Within transition-state theory with Eckart tunneling on PBE0-D3(BJ)//ωB97X-D3(BJ), the gas-phase proton-transfer reaction IrH(PF3)4 + HCl → IrCl(PF3)4 + H2 (remark: the same calculation in ωB97M-V missed its lab check on rates; a lower saddle may exist) is found to have a log10 rate constant (cm3 molecule-1 s-1, 100 °C, high-P limit) of -38.4, a log10 rate constant (cm3 molecule-1 s-1, 200 °C, high-P limit) of -33.0, a log10 rate constant (cm3 molecule-1 s-1, 300 °C, high-P limit) of -29.4 and a log10 rate constant (cm3 molecule-1 s-1, 400 °C, high-P limit) of -26.9.